Computed values

Within PBEsol, Ag₃Ga (Pm3̄m, cubic) (-0.8% equibiaxial strain in (111)) is found to have a lowest zone-centre optic mode frequency (negative when imaginary) of 90.50 1/cm.

Within PBEsol, Cd₂Ge₂P₃Sb (C2, monoclinic) is found to have a V/N of 24 Å3/atom.

Within r2SCAN+D3(BJ), LaSc2Br3At6 (Cm) is found to have a V/N of 39 Å3/atom.

Within PBEsol, Ti₆Mn₃TlIn₂ (Cmmm, orthorhombic) (remark: doubtful: it relaxed to a cell whose proportions differ from the given one's by over 8%) is found to have a polycrystalline P-wave velocity of 5.104 km s⁻¹, a speed of sound (shear waves, polycrystal) of 2.625 km s⁻¹ and an elastic-constant Debye temperature TD of 349.2 K.

Within PBEsol, Mo₃Co (Pm3̄n, cubic) (fixed Mo₃Al cell) (remark: without LO-TO splitting) is found to have an ω_max(Γ) of 266 1/cm.

HfRuIrAl (F4̄3m, cubic) was studied in rev-vdW-DF2, where its calculated bandgap energy equals 0.0 eV.

Within r2SCAN, Au₂In₃Ag (R3m, rhombohedral) is found to have a V/N of 23 Å3/atom.

Within PBEsol+SOC, YNi2Si2 (I4/mmm) is found to have an electronic DOS in a window of about ±0.4 eV centered on the Fermi energy of 0.650 states/eV per atom.

Within SevenNet-0 (machine-learned potential), Ga4NP2As (Cm) (+1.2% biaxial strain in the (001) plane) (remark: without LO-TO splitting) is found to have an ω_max(Γ) of 372 1/cm.

Pt2CuB (P-3m1) was studied in SevenNet-0 (machine-learned potential) (remark: doubtful: it relaxed to a cell whose proportions differ from the given one's by over 8%), where its elastic constant C11 equals 212.1 GPa, its elastic constant C12 equals 182.7 GPa, its elastic constant C13 equals 191.9 GPa, its elastic constant C33 equals 220.3 GPa and its elastic constant C44 equals 92.70 GPa.

Within SCAN0, NaAuTe (F4̄3m, cubic) is found to have a calculated min. direct gap of 0.507 eV.

Within r2SCAN, VTi₃C₂N₂ (P4/mmm, tetragonal) is found to have an electronic DOS in a window of about ±0.2 eV centered on the Fermi energy of 0.419 states/eV per atom.